Computed values

Compound & Space group & Case & Theory & Remark & Result \\
\hline
AlGeTe & R-3m & - & r²SCAN+D3(BJ) & - & theoretical smallest direct gap 0.885 eV \\
MgCd2SSe2 & Cmc21 & - & PET-OMat-S+D3(BJ) (machine-learned potential) & - & bulk modulus 53 GPa \\
Pt$_2$AuAl & P4/mmm, No. 123 & at the lattice parameters of Pt$_2$CuAl & GGA-PBEsol & without LO-TO splitting & highest zone-center phonon 268 cm-1 \\
IrPdGeSi & Pmn2$_1$, No. 31 & - & GGA-PBEsol & - & formation energy -0.58 eV/atom \\
TiNbSi2 & Immm & on the lattice of TiVSi2 & GGA-PBEsol & doubtful & electron-phonon coupling constant λ 0.601 \\
Mo$_2$AuC & R$\bar{3}$m, No. 166 & - & MACE-MPA-0 (machine-learned potential) & - & elastic constant C44 63.25 GPa; Poisson's ratio (Hill average) 0.326; longitudinal speed of sound in a polycrystal 4.281 km/s; transverse speed of sound in a polycrystal 2.176 km/s; elastic Debye temperature 302.1 K \\
La2Pd3Ge & R-3m & - & PET-OMat-S (machine-learned potential) & - & formation energy -0.78 eV/atom \\
Ir$_2$PtCuAl$_2$ & C2, No. 5 & - & HSE & without LO-TO splitting & highest zone-center phonon 336 cm-1 \\